DFT results

Compound	Case	Theory	Remark	Result
clean AlN(10-10)	N atom (bonded to 2 C and Hf) of adsorbed HfCp(NMe2)3 (with a ligand detached from its metal), θ = 0.59 nm⁻²	r²SCAN+rVV10	partly dissociated, with a bond stretched by over 18%; at best metastable, as a reacted form is lower	d_N-C 1.45 angstrom; d_N-Hf 2.05 angstrom; height above the topmost non-hydrogen atom of the adsorbate-free surface 3.8 angstrom
clean (001)-oriented C54 TiSi₂ surface	N atom (bonded to 2 C and Zr) of intact adsorbed Zr(NMe2)4, θ = 0.64 nm⁻²	r²SCAN+rVV10	the thin slab distorts; the surface is metastable, as it has a lower form; a bond of the surface opens	d_N-C 1.45 angstrom; d_N-Zr 2.11 angstrom; height above the topmost non-hydrogen atom of the adsorbate-free surface 4.5 angstrom